Computed values

Ba2 In1 Pt2 Sn3 (No. 8) | r2SCAN | modulus of elasticity in shear: 24.3 GPa | Young's modulus (Y): 63.9 GPa | Poisson's ratio ν: 0.31 | crystal density: 8.59 g/cm^3 | modulus of hydrostatic compression: 54.6 GPa | universal anisotropy index A^U: 1.0